Computed values

[r2SCAN+rVV10] α-cristobalite SiO2(101) slab bearing 4.9 single silanols (≡Si-OH) per square nanometer of surface, loss peak (mostly the antisymmetric deformation of CH3 bonded to Si) in the infrared difference spectrum (after less before, reacting groups only, field normal to the surface, 20 cm-1 line width) of the step O-SiMe3* + Si2Cl6 → O-Si(SiCl3)Cl2* + SiMe3Cl (earlier: SiMe3(NMe2) binds at O-H and loses NMe2 as HNMe2; SiCl3 = trichlorosilyl), 1.6 nm² cell (remark: such values missed their lab check in r2SCAN+rVV10; the product may have lower forms): harmonic wavenumber = 1464 cm-1